We ran r2SCAN on HSE06 geometries on the Al_B–C_B pair in h-boron nitride (at the measured lattice, charge 0, spin 1/2, about C1 symmetry, nucleus: B with 3 N at 1.45 Å, 2.48 Å from the atom with the most spin) and found that its ¹¹B quadrupolar coupling constant C_Q is 3.49 MHz and its spin-up minus spin-down electron count in the atom's Voronoi cell is 0.030 electrons.